NiF2 (space group P-31m, no. 162) by r2SCAN+rVV10 -> formation energy from the elements -2.25 eV per atom [measured: NiF2 (P42/mnm): formation enthalpy -651.5 kJ/mol, or -2.251 eV/atom (298 K)]
BaPb2F6 (space group Immm) by DD-r2SCANH with spin-orbit coupling -> excess of the smallest direct bandgap over the fundamental bandgap at the DD-r2SCANH level 0.42 eV
BeH2 (space group C222, no. 21) by HSE06 hybrid DFT -> calculated Eg (direct) 6.64 eV, mass density 0.79 g/cm^3 [measured: BeH2 (amorphous): density 0.65 g/cm³ (298 K)]
RbSc2SbS5 (space group C2/m, no. 12) by r2SCAN+rVV10 -> formation energy from the elements -1.60 eV per atom